First-principles data

We ran DD-PBE0 on HSE06 geometries on Zn on Si's site next to interstitial Fe in diamond cubic Si in Fd-3m (charge 0, spin 2, about Cs symmetry, nucleus: Fe with 1 Zn at 2.41 Å and 9 Si at 2.48 to 2.91 Å, part of the defect and with the most spin) and found that its net unpaired spin inside the atomic Voronoi polyhedron is 2.812 electrons.